DFT results

MS2 gives β-cristobalite SiO₂ (I4̄2d) (sheared by +1.2% between the [110] and [001] axes) a theoretical band gap of 6.24 eV. In experiments on unstrained SiO2 (amorphous, fused silica), the band gap is 9.0 eV (298 K).
hybrid DFT (HSE06) predicts that Sn₂Se₂S (Pm) has a theoretical band gap of 0.00 eV.
DFT (PBEsol) gives ScAg₂Zn₃ (P6/mmm) (at the lattice parameters of ScPd₂Zn₃) a theoretical band gap of 0.00 eV.
DFT-LDA gives Hf₃S₄Se₂ (P3m1) a theoretical band gap of 0.53 eV.
hybrid DFT (HSE06) gives MgSiO₃ (R32) (under an applied pressure of 6 GPa) a theoretical band gap of 7.52 eV. Experimentally, MgSiO3 (enstatite, Pbca) at ambient pressure has a band gap of 8.8 eV (300 K, normal-incidence specular reflectance).
DFT (PBEsol) predicts that CaCdF₄ (Pmmn) ((2+2) SL) has a theoretical band gap of 4.27 eV.
LC-ωPBE predicts that Hg3Se2Te (P3m1) has a theoretical band gap of 3.76 eV.
DFT-LDA gives AuCuZnAl (P4mm) a theoretical band gap of 0.00 eV.